First-principles data

Compound  Space group  Case  Theory  Result
MnSb4SeS6  C2/m, No. 12  121Sb Mössbauer effect  r2SCAN+rVV10  mean isomer shift against InSb -6.86 mm/s
lacunar spinel GaMo4Se8  -  -  r²SCAN  mean Bader charge (Ga) 1.05 e; mean Bader charge (Mo) 1.05 e; mean Bader charge (Se) -0.66 e